Computed values

r²SCAN+rVV10 run on initially bare α-quartz SiO2(0001), closed by siloxane bridges, after replacing 2.8 O per nm² by 2 Cl each, 1.44 nm² cell (remark: a rebuilt layer, which a real surface needn't reach; from a provisional projection) finished: final-state average ICOHP of the unbroken back bonds to O of surface Si atoms having 1 added Cl neighbours = -8.75 eV